Calculated properties

monoclinic Ca₂HfNbN₄ in P2/m; r2SCAN; real permittivity ε′ at 633 nm 4.8; optical dielectric constant (imaginary part, 633 nm) 0.81
MgFe2NbO6 in P1; r2SCAN+U; Vzz(Mg) -0.57 ×10²¹ V/m²; quadrupole asymmetry parameter for magnesium 0.86; absolute value of the nuclear quadrupole coupling constant of magnesium 2.72 MHz; Mg NQR frequency ν_NQR (highest line) 0.737 MHz; Vzz(Nb) 5.69 ×10²¹ V/m²; quadrupole asymmetry parameter for niobium 0.11
triclinic Ba₈Fe₈O₂₁ in P1; r2SCAN+U; effective density of states in the valence band at 300 K 3.7e+19 cm^-3; energy separation to the next valence band of the same spin 0.08 eV; energy spacing ΔE between the α- and β-spin valence-band tops 0.16 eV
tetragonal Ba₂MgF₆ in I4/mmm; r2SCAN; m*_DOS (electrons) 0.69 m0; conduction band effective density of states Nc at 300 K 1.4e+19 cm^-3; energy offset of the second conduction band from the first 0.47 eV; hole mass 4.7 m0; effective hole mass for density of states calculations 20 m0; effective density of states in the valence band at 300 K 2.2e+21 cm^-3